DFT results

- Cd₂GeSiAs₄ (I4̄2m): HSE density of states within about 0.2 eV of the Fermi level 0.034 states/eV per atom
- LaNi (C2/m): optB88-vdW computed band gap 0.0 eV; vs observed: LaNi (Cmcm): band gap = 0 eV (a metal, no gap)
- InAuNiSn (P3m1), +1.5% biaxial strain in the (11-20) plane: optB88-vdW (remark: doubtful) energy relative to the unstrained cell 2.945 meV/atom
- SrPb₃S₄ (Pm3̄m): r²SCAN mean electron effective mass 0.18 m_e